Calculated properties

Compound; Symmetry; System; Theory; Remark; Result
InGaAs2; -; As knock-on, CuAu-ordered zinc blende structure, bonded to 2 Ga and 2 In, 144-atom cell at 0 K, kicked along [-1 0.25 0.08], 41° from pointing at a bonded neighbour, on a line that passes 1.6 Å from the Ga atom 1.9 Å ahead, one trajectory after a recoil of 17.2 eV; r²SCAN molecular dynamics; -; excess potential energy over the defect-free crystal at t = 677.07 fs 10.26 eV
a 2-atom Mg cluster on bare CoSi2(111), ending in a Si-Co-Si trilayer; -; lowest flat-lying form; r²SCAN+rVV10; -; "shortest Mg-Mg bond length in the cluster 3.87 Å; shortest adsorbate–Si(surface) distance 2.58 Å; qB(cluster) 3.03 e; total Hirshfeld spin moment of the cluster 0.0 μ_B; E_adh (vs. isolated cluster at its as-adsorbed geometry, positive if bound) 5.96 eV"
amorphous InZnO_x (In/Zn = 5/1); -; "O atom (of a hydroxyl; neighbours Zn at 2.06 Å (which has 4 O), In at 2.21 Å (5 O), In at 2.46 Å (6 O); H at 0.972 Å; 0.97 Å from the defect) at an O vacancy holding two H (charge +2; as one H on metal and a hydroxyl; the missing O was bonded to 3 In; nearest metals In at 2.0 Å, In at 2.1 Å, In at 2.3 Å, Zn at 3.4 Å and In at 3.6 Å)"; LAK ΔSCF on r²SCAN geometries; "a learned potential made the glass; without the cell's charged background, about 0.2 eV higher per unit of positive charge"; O 1s core-level binding energy shift relative to the O average in the defect-free film 2.02 eV
gas-phase dissociative ionization e⁻ + NbPhCl4 → NbPhCl3⁺ + Cl + 2 e⁻; -; -; r²SCAN-D4//ωB97X-D3(BJ); not checked against measurements; thermodynamic threshold (T = 0 K) 10.18 eV
first transition state in the aqueous cleavage of the Si-H bond of SiH2(NH2)-H (a cluster model of hydrogen-rich nitride or polysilazane) by F⁻; -; "3 further explicit waters, etchant at 1 mol/L, associative path; at this point: Si-F forms"; ωB97M-V/SMD//B3LYP-D4; -; "Wiberg bond index of the Si–H bond to the leaving group 0.91; IAO net charge q(Si) of the central atom 0.95 e; leaving-hydrogen IAO charge -0.19 e; bond order (Wiberg) of the nascent Si–F bond 0.14"
short-circuited Ru(0001)/wurtzite Al0.67Sc0.33N(0001)/Ru(0001) capacitor; -; 8 cation planes thick, ordered alloy with zigzag chains of the rarer cation, hcp Ru strained to fit the film, abrupt single-domain model, with 1 N added for each outermost cation at its top interface, polarized away from the top interface; r²SCAN+rVV10; the same calculation in HSE06 missed its lab check; "n-type Schottky barrier with polarisation pointing away from the interface 2.48 eV; conduction-band offset from the electrode Fermi level (P toward the interface) 1.59 eV; hole barrier height for polarization directed away from the interface 0.62 eV; hole injection barrier at the electrode to which the polarization points 1.51 eV"
β-silicon nitride; #176; defect pair of a vacancy on the N sublattice and substitutional Ge on the Si site, in its lowest form at each charge; DFT-HSE06; not checked against measurements; relaxation volume in charge state 0 1.1 Å³
the gas-phase insertion RhCl3 + GeH2 → Rh(GeH2Cl)Cl2; -; -; CCSD(T)//ωB97X-D3(BJ); "the same calculation in ωB97M-V missed its lab check on transition metals' reaction enthalpies; a ground state's spin is unsure; a large T1 diagnostic"; enthalpy change from reactants to products at 298 K -328.0 kJ/mol
gaseous SbS2; -; name: antimony disulfide; binary-encounter-Bethe (BEB) theory on G0W0 levels//ωB97X-D3(BJ); not checked against measurements; "electron-impact ionisation rate coefficient for Maxwellian electrons at kT = 2 eV 7e-16 m³/s; electron-impact ionisation rate coefficient for Maxwellian electrons at kT = 3 eV 4.9e-15 m³/s; electron-impact ionisation rate coefficient for Maxwellian electrons at kT = 5 eV 2.7e-14 m³/s; electron-impact ionisation rate coefficient for Maxwellian electrons at kT = 10 eV 1.2e-13 m³/s"
clean monoclinic HfO2(001) slab; -; "Cl atom (bonded to Si, and to 2 Hf of the surface; one of 2 alike) of intact adsorbed Si2Cl6, coverage 0.95 per nm²"; r²SCAN ΔSCF on r²SCAN+rVV10 geometries; "not checked against measurements; the surface is metastable, as it has a lower form; at best metastable, as a reacted form is lower"; "Cl 2p3/2 binding energy minus that of Cl bonded to Si in gaseous Si2Cl6 -1.74 eV; Cl 2p3/2 CLS in the initial-state approximation, relative to Cl bonded to Si in isolated Si2Cl6 molecules -0.26 eV; screening contribution to the Cl 2p3/2 binding energy shift with respect to Cl bound to Si in gaseous Si2Cl6 -1.48 eV"
MoP (molybdenum phosphide); #187; vacancy-mediated Pt diffusion, on Mo's site, paired with a vacancy of Mo; optB86b-vdW on r²SCAN geometries; "the same calculation in r2SCAN missed its lab check; a structure wasn't relaxed in its final electronic state; a saddle isn't fully relaxed; an upper bound"; Ea for diffusion at constant cv 3.51 eV
Sc,F-codoped polar orthorhombic Hf0.5Zr0.5O2 (Pca2₁) with Sc on 3.12% of cation sites and F on 1.56% of anion sites; -; stress-free, one quasi-random Zr16Hf15ScO63F cell, lowest unconstrained path found for polarization reversal in 32 formula units; HSE06 on r²SCAN+rVV10 geometries; not checked against measurements; polarisation switching barrier 65.7 meV per formula unit
bare WC(0001), ending in W; -; ordered monolayer of the carboxylic acid C13H26O2 (R-COOH → RCOO* + ½ H2, R = dodecyl), 5.47 molecules per nm², 2 per cell; rev-vdW-DF2; "this kind of calculation missed its lab check; a carboxylate has bent over, and binds through its carbon too"; monolayer thickness (top atom of the uncoated surface to top atom of the molecules, excluding H) 15.8 Å
amorphous InGaO_x (In/Ga = 2/1); -; "O atom (neighbours Ga at 1.86 Å (which has 4 O), In at 2.11 Å (5 O), In at 2.11 Å (6 O); 2.78 Å from the defect) at an O vacancy (charge +2; the missing O was bonded to 3 In and 1 Ga; nearest metals In at 2.4 Å, Ga at 2.5 Å, In at 2.5 Å, In at 2.6 Å and Ga at 3.3 Å), 1 eV broadening, energy scale calibrated to ZnO's measured peak"; r²SCAN with half a core hole; "not checked against measurements; a learned potential made the glass; includes a lasting rearrangement of the glass"; "oxygen K-edge photoabsorption cross section at peak 1 of 3 1.01 Mb; O K-edge absorption cross section at the 2nd of 3 peaks 1.00 Mb; oxygen K-edge X-ray absorption cross section at peak 3 of 3 0.70 Mb"
zinc blende GaN co-doped with 12.5% Be and 12.5% Si on the cation sites; -; stress-free, one quasi-random Ga36Be6Si6N48 cell; HSE06 on r²SCAN+rVV10 geometries; this method missed its lab check; calculated bandgap (counting any defect levels) 3.55 eV
short-circuited Cr/PbZr0.5Ti0.5O3/Cr heterostructure (tetragonal P4mm film, all layers (001)-oriented); -; 16 cation planes thick, ending in (Zr,Ti)O2 below and PbO above, ordered alloy, bcc Cr strained to fit the film, abrupt single-domain model, polarized away from the top interface; r²SCAN+rVV10; "not checked against measurements; sensitive to spin; carriers spilled into the film in r2SCAN+rVV10, so barriers and fields reflect a pinned band edge, not the interface"; normal component of the electric field within the film (negative if directed against the polarisation) -0.7 MV/cm